First-principles data

## Y<sub>2</sub>Mn<sub>2</sub>S<sub>7</sub> [Fd-3m], spin-unpolarized
PBE+U results
cell volume per atom: 19.3 A^3/atom

## MgEuTl [Pnma]
PBE+U results
ΔE<sub>f</sub>: -0.30 eV per atom